DFT results

r²SCAN predicts that Pd2PtSn4 (R-3m) has a Re(ε) at 633 nm of -2.8 and an Im(ε) at 633 nm of 20.
r²SCAN gives RhTi$_6$Se$_2$ (P$\bar{6}$2m) a Re(ε) at 633 nm of -4.9 and an Im(ε) at 633 nm of 28.
r2SCAN+rVV10 gives rock-salt YbTe a Re(ε) at 633 nm of 5.1 and an Im(ε) at 633 nm of 3.0.
r²SCAN gives Ti4ZnC2Sb (P-6m2) a Re(ε) at 633 nm of -5.5 and an Im(ε) at 633 nm of 15.
r2SCAN+rVV10 gives CaLa2SnO (P4/mmm) a Re(ε) at 633 nm of 4.1 and an Im(ε) at 633 nm of 10.
r²SCAN gives PdSr$_2$Si$_2$ (C2/m) a Re(ε) at 633 nm of 1.5 and an Im(ε) at 633 nm of 11.
r²SCAN gives Zn$_2$Ba$_2$Si$_3$ (Cmcm) a Re(ε) at 633 nm of 16 and an Im(ε) at 633 nm of 19.
r²SCAN gives ZnPtSr$_3$ (P2$_1$/m) a Re(ε) at 633 nm of -4.9 and an Im(ε) at 633 nm of 7.7.
r²SCAN gives Pd$_5$La$_2$Si (I4mm) a Re(ε) at 633 nm of -3.4 and an Im(ε) at 633 nm of 15.
r²SCAN predicts that Pd2PtAu9 (P4/mmm) has a Re(ε) at 633 nm of -6.8 and an Im(ε) at 633 nm of 14.
r²SCAN gives In$_2$Au$_6$La (Immm) a Re(ε) at 633 nm of -9.6 and an Im(ε) at 633 nm of 19.
r²SCAN gives AgIn12Bi3 (P4/mmm) a Re(ε) at 633 nm of -32 and an Im(ε) at 633 nm of 22.
r²SCAN predicts that Ag$_5$Ca (F$\bar{4}$3m) has a Re(ε) at 633 nm of -14 and an Im(ε) at 633 nm of 7.8.
r²SCAN predicts that CuMgBaAs$_2$ (I$\bar{4}$m2) has a Re(ε) at 633 nm of 6.9 and an Im(ε) at 633 nm of 5.1.
r²SCAN gives Al$_9$Nb$_2$Y$_3$ (Immm) a Re(ε) at 633 nm of 3.8 and an Im(ε) at 633 nm of 21.
r²SCAN predicts that Ba3Ca2Mg2Au4 (P-3m1) has a Re(ε) at 633 nm of -13 and an Im(ε) at 633 nm of 11.